First-principles data

Task: estimate the r²SCAN result for selenium on the nitrogen sublattice at a threading mixed dislocation with b = 1/3⟨11-23⟩ in hexagonal GaN (space group P6_3mc) (Burgers vector 1/3⟨11-23⟩, line along [0001], glide plane (1-100), lowest core structure found, one defect per 10.4 Å of line).
Answer: distance from Se to its nearest atom (in the bulk, charge +1) 2.32 Å and Löwdin charge of Se (in the bulk, charge +1) 0.02 e